Simulation summary

amorphous InGaZnO4 (cooled at 270 K/ps), In atom (bonded to 5 O; 2.42 Å from the defect) at interstitial H (charge +1; as a hydroxyl; nearest metals In at 2.4 Å, In at 2.6 Å, Zn at 2.8 Å, Zn at 2.8 Å and Ga at 2.8 Å) by HSE06 on r2SCAN geometries (remark: such values missed their lab check, which had only other elements; a learned potential made the glass) → ¹¹⁵In NQCC (C_Q) -268 MHz